## isolated slab with 6 metal-atom layers built from bulk non-polar Pbcn HfO2 in the (100) orientation, indexed on a 4.9 × 5.7 × 5.2 Å cell, in-plane lattice relaxed, with areas as cut, bare
r2SCAN+rVV10 results
remark: not checked against measurements; the k-mesh can miss a band edge
ionisation energy (mean of both faces): 7.86 eV
electron affinity (mean of both faces): 3.06 eV
calculated band gap (counting any surface states): 4.8 eV

## Cl/GaAs(110) with 3.0 Cl atoms nm⁻² adsorbed on the originally clean surface, 1.35 nm² cell
r2SCAN+rVV10 results
remark: a rebuilt layer, which a real surface needn't reach
number of broken back bonds in the cell: 2

## bare TiN(100), MoO2Cl2 adsorbed on a full inhibitor layer of trimethoxy(phenyl)silane (bound by SiPh(OMe)3 → SiC8H11O2* + CH3O*; 1.1 per nm²), 1.78 nm² cell
r2SCAN+rVV10 results
remark: its electronic state is in doubt
shortest distance from the molecule's O to the surface's Ti: 1.90 Å
shortest distance from the molecule's Mo to the surface's N: 2.05 Å
height of the precursor's Mo above the undisturbed layer's top heavy atom: -2.1 Å
net Bader charge of the adsorbed molecule: -1.75 e

## the reaction CH2NH* → CH2* + NH* on Si-terminated MnP-type RhSi(011) (axes b < a < c)
rev-vdW-DF2 results
C-N distance in the transition state (breaking bond): 2.45 Å
magnitude of the transition state's imaginary frequency (rigid slab): 344 cm-1
net Bader charge on the adsorbate in the transition state: -1.60 e
zero-point correction to the forward barrier: -0.14 eV